First-principles data

compound & symmetry & case & method & remark & result & experiment \\
\hline
Hf2BeB3 & Fmmm & - & r2SCAN meta-GGA & - & volume per atom 11 Å³/atom & - \\
rhombohedral BiSnTe$_3$ & #148 & - & r2SCAN+rVV10 & without spin-orbit coupling & theoretical bandgap 0.4 eV & - \\
CaAg2Si2 & P4/nmm & (110) surface & r2SCAN meta-GGA & - & surface energy γ 0.8 J m⁻² & - \\
cubic MgTi$_3$N$_4$ & #221 & - & r2SCAN meta-GGA & - & width of the transparency window above the lowest plasmon 0.00 eV; width of the hyperbolic energy window 0.00 eV; C*$_{ab}$ 19; L* value 50; a* -4; b* value -19 & - \\
orthorhombic Sm$_{11}$Rh$_4$Hg$_9$ (100) & #65 & - & r2SCAN meta-GGA & - & surface energy γ 1.1 J m⁻² & - \\
chalcopyrite ZnSnP2 & I-42d & (101) surface & r2SCAN meta-GGA & - & surface energy γ 0.9 J m⁻² & - \\
tetragonal BeAl$_2$Se$_4$ & #82 & - & HSE06 hybrid DFT & - & theoretical bandgap 3.3 eV & - \\
CuAu-I Ga$_{0.5}$Al$_{0.5}$As & - & temperature: 300 & r2SCAN meta-GGA & - & κ$_{ph}$ ∥ c (300 K, BTE, r2SCAN) 38.94 W/m-K & Ga0.5Al0.5As (alloy, F-43m): thermal conductivity = 11 W/(m K) (alloy) \\